With PBEsol, we obtain for AuAlZr2O6 [Pmm2] (at 5 GPa) a volume of 13 Å³ per atom.
Calculations on a sheet of WS2 with revPBE yield an electron affinity of 3.9 eV.
With PBE+D3(BJ), we obtain for MoTiS2Se2 [P3m1] (on the lattice of WMoS2Se2) a density of states within about 0.4 eV of the Fermi level of 0.311 states/eV per atom.
Calculations on Ta3Ru2Al3 [Pmm2] with PET-OMat-S (machine-learned potential) (remark: without LO-TO splitting) yield a highest zone-center phonon of 332 cm⁻¹.